Q: What does r²SCAN give for an Al atom occupying a Hf lattice site neighboring a Si atom occupying a Hf lattice site (Al<sub>Hf</sub>–Si<sub>Hf</sub>) in orthorhombic hafnium dioxide (Pca2<sub>1</sub>) (charge -3, C1 symmetry, atom: the defect's Al, with 6 O as neighbours)?
A: The single-atom (Einstein) wavenumber (stiffest axis, with all other atoms held) is 518 cm-1, the single-atom (Einstein) wavenumber (middle axis, with all other atoms held) is 369 cm-1 and the single-atom (Einstein) wavenumber (softest axis, with all other atoms held) is 327 cm-1.

Q: What does r²SCAN give for a P atom occupying a Si lattice site neighboring a H interstitial defect (P<sub>Si</sub>–H<sub>i</sub>) in α-quartz silicon dioxide (P3<sub>2</sub>21) (charge 0, C1 symmetry, atom: the defect's H, with 1 P as neighbours)?
A: The single-atom (Einstein) wavenumber (stiffest axis, with all other atoms held) is 2409 cm-1, the single-atom (Einstein) wavenumber (middle axis, with all other atoms held) is 1398 cm-1 and the single-atom (Einstein) wavenumber (softest axis, with all other atoms held) is 1201 cm-1.

Task: estimate the r²SCAN result for Si on C's site next to interstitial F in 4H-SiC (P63mc) (4H polytype, charge +1, Cs symmetry, atom: the defect's F, with 2 Si as neighbours).
Answer: single-atom (Einstein) wavenumber (stiffest axis, with all other atoms held) 806 cm-1, single-atom (Einstein) wavenumber (middle axis, with all other atoms held) 332 cm-1 and single-atom (Einstein) wavenumber (softest axis, with all other atoms held) 257 cm-1

Q: What does r²SCAN give for O on the N site (O<sub>N</sub>) in orthorhombic disilicon dinitride oxide (Cmc2<sub>1</sub>) (charge +1, C1 symmetry, atom: the defect's O, with 3 Si as neighbours)?
A: The single-atom (Einstein) wavenumber (stiffest axis, with all other atoms held) is 655 cm-1, the single-atom (Einstein) wavenumber (middle axis, with all other atoms held) is 628 cm-1 and the single-atom (Einstein) wavenumber (softest axis, with all other atoms held) is 382 cm-1.